{"compound": "B2 YIn", "space_group": "Pm-3m", "system": "r2SCAN structure", "method": "r2SCAN with spin–orbit coupling", "Fermi velocity averaged over the Fermi surface [×10⁵ m/s]": 6.45}
{"compound": "amorphous mixed oxide of indium, gallium and zinc in the atomic proportions 2:1:1", "system": "Ga atom (bonded to 4 O; 3.99 Å from the defect) at an O vacancy holding one H (charge +1; as H on metal; the missing O was bonded to 2 In and 1 Ga; nearest metals In at 2.1 Å, In at 2.1 Å, Ga at 2.8 Å, Zn at 3.7 Å and Ga at 3.9 Å)", "method": "r²SCAN", "remark": "not checked against measurements; a learned potential made the glass; includes a lasting rearrangement of the glass; without the cell's charged background, about 0.2 eV higher per unit of positive charge; with the core hole its sign may differ", "Ga 1s binding energy shift without final-state effects, relative to the Ga average in the defect-free film [eV]": 0.13, "initial-state Ga 1s core-level binding energy shift relative to the same atom in the defect-free structure [eV]": 0.00}
{"compound": "vacuum-separated Hf0.5Zr0.5O2 (110) slab containing 8 cation planes and constructed from the non-centrosymmetric orthorhombic structure (space group Pca2_1)", "system": "polar axis c, Hf and Zr in alternate planes, at +1.5% biaxial strain, bare", "method": "r2SCAN+rVV10", "remark": "not checked against measurements; the k-mesh can miss a band edge", "ionisation energy (mean of both faces) [eV]": 5.99, "average electron affinity (EA) of the top and bottom surfaces [eV]": 1.88, "computed band-gap energy (counting any surface states) [eV]": 4.11}
{"compound": "shorted capacitor of wurtzite Al0.67Sc0.33N (0001) on Ti-ended TiN(111) and under Al(111)", "system": "8 cation planes thick, ordered alloy with zigzag chains of the rarer cation, rock-salt TiN and fcc Al strained to fit the film, abrupt single-domain model, polarized toward the top interface", "method": "PBEsol with a finer k-mesh on r2SCAN+rVV10 geometries", "remark": "the same calculation in HSE06 missed its lab check; the bottom electrode is strained by up to 5.6%", "electron Schottky barrier height with polarization pointing away from the interface [eV]": 0.44, "E_C − E_F at the interface that the polarisation points towards [eV]": 0.85, "p-type SBH (polarization away from the interface) [eV]": 2.39, "E_F − E_V at the interface that the polarisation points towards [eV]": 1.98}